orthorhombic chrome carbide in Cmcm, antimony incorporated on the chromium sublattice (Sb_Cr) (site 1 of 2), 1 in every 18 substituted / AM05 / near-Fermi-level density of states (DOS, window half-width ≈ 0.4 eV): 0.800 states/eV per atom